Calculated properties

At the r2SCAN with a full core hole level, an O atom (neighbours Ga at 1.83 Å (which has 4 O), Ga at 1.87 Å (3 O), Zn at 1.90 Å (4 O); 3.48 Å from the defect) at an O vacancy (charge 0; the missing O was bonded to 3 In and 1 Ga; nearest metals In at 1.5 Å, Ga at 1.8 Å, In at 2.6 Å, In at 2.7 Å and Ga at 3.2 Å) in InGaZnO4 in a low-density amorphous state at 5.53 g/cm³ (remark: such values missed their lab check; a learned potential made the glass; includes a lasting rearrangement of the glass) shows an O K-edge absorption onset shift relative to the same atom without the defect of -0.01 eV and a change in oxygen K-edge X-ray absorption centroid energy from that of the same atom without the defect of 0.14 eV.